## F_O defect in a-In-Ga-Zn-O with a cation ratio of In:Ga:Zn = 3:2:1, O site, original bond lengths Ga–O 1.88 Å, Zn–O 1.98 Å, In–O 2.36 and 2.58 Å
HSE06 (relaxed in HSE06) results
remark: a learned potential made the glass; not checked against measurements; one site in one model
Fermi level, counted upwards from the conduction band minimum, at which the ion takes two electrons and parts into a neutral O vacancy and a distant ion (charge +1): 0.85 eV

## F_O defect in a-In-Ga-Zn-O with a cation ratio of In:Ga:Zn = 5:1:6, O site originally coordinated by four Zn atoms at 1.91, 1.93, 1.94 and 1.98 Å
HSE06 (relaxed in HSE06) results
remark: a learned potential made the glass; not checked against measurements; one site in one model
Fermi level, counted upwards from the conduction band minimum, at which the ion takes two electrons and parts into a neutral O vacancy and a distant ion (charge +1): 0.45 eV

## fluorine substituting for oxygen in amorphous indium zinc oxide with In:Zn = 1:5, on a fourfold-coordinated O site with Zn (1.96, 1.98, 2.00 Å) and In (2.23 Å) neighbors in the pristine host
DD-PBE0 results
remark: a learned potential made the glass; not checked against measurements; one site in one model
Fermi level, counted upwards from the conduction band minimum, at which the ion takes two electrons and parts into a neutral O vacancy and a distant ion (charge +1): 0.65 eV

## fluorine substituting for oxygen in amorphous gallium zinc oxide with Ga:Zn = 1:5, site average (5 sites), 4 Zn around the replaced O
HSE06 results
remark: a learned potential made the glass; not checked against measurements
Fermi level, counted upwards from the conduction band minimum, at which the ion takes two electrons and parts into a neutral O vacancy and a distant ion (charge +1): 0.10 eV

## Cl on O's site in amorphous Ga-Zn oxide (Ga:Zn = 5:1), at an O site originally bonded to Ga at 1.81 Å, Ga at 1.92 Å, Zn at 2.02 Å
HSE06 (relaxed in HSE06) results
remark: a learned potential made the glass; not checked against measurements; one site in one model
Fermi level, counted upwards from the conduction band minimum, at which the ion takes two electrons and parts into a neutral O vacancy and a distant ion (charge +1): -0.18 eV

## F_O defect in a-In-Ga-Zn-O with a cation ratio of In:Ga:Zn = 3:1:1, O site originally coordinated by four In atoms at 2.12, 2.24, 2.34 and 2.37 Å
DD-PBE0 results
remark: a learned potential made the glass; not checked against measurements; one site in one model; includes a lasting rearrangement of the glass
Fermi level, counted upwards from the conduction band minimum, at which the ion takes two electrons and parts into a neutral O vacancy and a distant ion (charge +1): 0.57 eV

## fluorine substituting for oxygen in amorphous indium zinc oxide with In:Zn = 1:2, O site originally coordinated by four In atoms at 2.11, 2.13, 2.26 and 2.32 Å
HISS results
remark: a learned potential made the glass; not checked against measurements; one site in one model; may include the glass's own relaxation; includes a lasting rearrangement of the glass
Fermi level, counted upwards from the conduction band minimum, at which the ion takes two electrons and parts into a neutral O vacancy and a distant ion (charge +1): 0.23 eV

## substitutional F at the O site in low-density amorphous InGaZnO4 (ρ = 5.24 g/cm³), in place of an O atom that was bonded to two Ga (1.86, 1.90 Å) and two Zn (2.03, 2.27 Å)
HISS results
remark: a learned potential made the glass; not checked against measurements; one site in one model; includes a lasting rearrangement of the glass
Fermi level, counted upwards from the conduction band minimum, at which the ion takes two electrons and parts into a neutral O vacancy and a distant ion (charge +1): 0.34 eV

## Cl_O defect in a-In-Ga-Zn-O with a cation ratio of In:Ga:Zn = 1:1:4, O site originally coordinated by Ga (1.82 Å) and two Zn (1.90 and 1.94 Å)
HSE06 results
remark: a learned potential made the glass; not checked against measurements; one site in one model
Fermi level, counted upwards from the conduction band minimum, at which the ion takes two electrons and parts into a neutral O vacancy and a distant ion (charge +1): 0.55 eV

## chlorine substituting for oxygen in amorphous indium gallium oxide with In:Ga = 1:1, averaged over sites
HISS results
remark: a learned potential made the glass; not checked against measurements; the sites that gave a value needn't be typical
Fermi level, counted upwards from the conduction band minimum, at which the ion takes two electrons and parts into a neutral O vacancy and a distant ion (charge +1): 0.42 eV

## Cl_O defect in a-In-Ga-Zn-O with a cation ratio of In:Ga:Zn = 1:3:6, O site, defect-free cell: d(O–Ga) = 1.85 Å, d(O–Zn) = 1.96, 2.05 Å, d(O–In) = 2.63 Å
HSE06 (relaxed in HSE06) results
remark: a learned potential made the glass; not checked against measurements; one site in one model
Fermi level, counted upwards from the conduction band minimum, at which the ion takes two electrons and parts into a neutral O vacancy and a distant ion (charge +1): 0.43 eV

## fluorine substituting for oxygen in amorphous indium gallium oxide with In:Ga = 1:2, site: O, original bonds: O–Ga 1.87 Å, O–Ga 1.88 Å, O–Ga 2.04 Å
HSE06 results
remark: a learned potential made the glass; not checked against measurements; one site in one model; includes a lasting rearrangement of the glass
Fermi level, counted upwards from the conduction band minimum, at which the ion takes two electrons and parts into a neutral O vacancy and a distant ion (charge +1): 0.68 eV